DFT results

Mo deposition on an Mo(321) substrate by thermal ALD with sequential exposures to MoCl5 and then H2O, doses: 10 Pa for 2 s then 100 Pa for 10 s, with 5 s purges by a mean-field microkinetic model on optB88-vdW//rev-vdW-DF2 (worse than guessing on published processes) (remark: this model missed its lab check; every site acts as a step edge in the model; saturation is unsure, as dense layers rebuild the surface; no growth of Mo, with solid MoCl2 favoured; that may be false, as this functional puts deposition too far uphill) → net GPC (Mo, 100 °C) 0.00 atoms/nm², net GPC (Mo, 200 °C) 0.00 atoms/nm², net GPC (Mo, 300 °C) 0.00 atoms/nm²